At the SevenNet-l3i5 (machine-learned potential) level, orthorhombic aluminum orthovanadate in Cmcm shows a bulk modulus B of 98 GPa.
At the DFT-r2SCAN level, MnCo2Mg3 in P4/mmm shows a bulk modulus B of 66 GPa.
At the PET-OMAD-S (machine-learned potential) level, Mg2PbHg9S6Te6 in Cm shows a bulk modulus B of 43 GPa.
At the PET-MAD-S 1.6 (machine-learned potential) level, IrRh7 in Fm-3m shows a bulk modulus B of 252 GPa.
At the SevenNet-l3i5 (machine-learned potential) level, monoclinic S3SnSr2 in C2/c shows a bulk modulus B of 49 GPa.
At the HSE12s level, Mo2CrRuN4 in P-3m1 (remark: doubtful: the cell is unstable against strain in DFT) shows a bulk modulus B of 350 GPa.
At the DFT-HSE06 level, tetragonal C4CrV3 in P4/mmm shows a bulk modulus B of 352 GPa.
According to MACE-MPA-0 (machine-learned potential), tetragonal In2TaZn in P4/mmm has a bulk modulus B of 114 GPa.
According to PET-OMat-S (machine-learned potential), monoclinic AlAu3Pd3Pt in C2/c has a bulk modulus B of 160 GPa.
At the DFT-HSE06 level, cubic Cu2PbSn3 in Pn-3m shows a bulk modulus B of 63 GPa.
According to DFT-r2SCAN, orthorhombic Al4Co2CuNi in Amm2 has a bulk modulus B of 176 GPa.
At the rVV10 level, monoclinic CuNi2Te6 in C2/m shows a bulk modulus B of 54 GPa.
At the MACE-MPA-0 (machine-learned potential) level, tetragonal Al2Fe3Ga in P4/mmm shows a bulk modulus B of 128 GPa.
At the PET-OMAD-S (machine-learned potential) level, monoclinic PbSe3Tl2 in C2/m shows a bulk modulus B of 46 GPa.
According to SevenNet-0 (machine-learned potential), Zn2SiS4 in I-42d has a bulk modulus B of 40 GPa.
According to PET-OMat-S (machine-learned potential), triclinic CaMoO5Sr in P1 has a bulk modulus B of 60 GPa.